missing nitrogen atom with 2 added hydrogen atoms near the interface of Si3N4 with the polar faces of GaN, 1.4 Å from the Si3N4/Ga-face GaN(0001) interface (interface 1), on the GaN side
functional: HSE06
remark: one site in one model; its depth differs with its charge; this method missed its lab check
Fermi-contact term A_iso for Ga-69, atom of highest spin density, q = 0: 1580.9 MHz

V_As defect in the vicinity of the interface between HfO2 and the Ga-terminated (001) surface of GaAs, at 1.8 Å into GaAs off interface 1, the cation-terminated GaAs (001) upper face bordering HfO2, with bonds to 4 Ga
functional: HSE06
remark: one site in one model; the defect moves or rebonds away from this site; this method missed its lab check
Fermi-contact term A_iso for Ga-69, atom of highest spin density, q = -4: 1064.4 MHz

an O vacancy with added H near the interface of amorphous SiO2 on β-Ga2O3(-201), 1.0 Å into the β-Ga2O3 from interface 1
functional: HSE06
remark: one site in one model; the passivant doesn't stay bonded at the defect; the defect moves or rebonds away from this site; this method missed its lab check
Fermi-contact term A_iso for Ga-69, atom of highest spin density, q = +2: 5567.2 MHz